Computed values

harmonic transition-state theory on rev-vdW-DF2 run on surface reaction HI_ads + F_ads → HF_ads + I_ads on Mo(110) (remark: this method missed its lab check on barriers) finished: log10 of the forward rate constant in s⁻¹ (200 °C, per site at unit coverages) = 12.3, log10 of the forward rate constant in s⁻¹ (300 °C, per site at unit coverages) = 12.4, log10 of the forward rate constant in s⁻¹ (400 °C, per site at unit coverages) = 12.4, log10 of the backward rate constant in s⁻¹ (300 °C, per site at unit coverages) = 5.3
harmonic transition-state theory on optB88-vdW//rev-vdW-DF2 run on reaction RuCp2* + H* → Ru(Cp)* + CpH* on Ru(10-11) (remark: the same calculation in rev-vdW-DF2 missed its lab check on barriers; the path may rise further; a lower path, on which other bonds change too, may exist; only an estimate, as no saddle converged) finished: log10 of the forward rate constant in s⁻¹ (200 °C, per site at unit coverages) = -3.2, log10 of the forward rate constant in s⁻¹ (300 °C, per site at unit coverages) = -0.4, log10 of the forward rate constant in s⁻¹ (400 °C, per site at unit coverages) = 1.6, log10 of the backward rate constant in s⁻¹ (300 °C, per site at unit coverages) = -20.3